Computed values

Task: estimate the r2SCAN+rVV10 result for tetragonal P42/nmc Hf0.5Zr0.5O2 with Cd substituting 9.38% of the cation sites and charge-compensating vacancies on 4.69% of the O sites (stress-free, Zr15Hf14Cd3O61 SQS supercell, one configuration) (remark: the tetragonal cell is distorted, and is tetragonal only on average).
Answer: ECN of Cd 6.3, mean bond length around Cd 2.321 angstrom, ECN of Hf 6.7, mean bond length around Hf 2.137 angstrom, ECN of Zr 6.7 and mean bond length around Zr 2.145 angstrom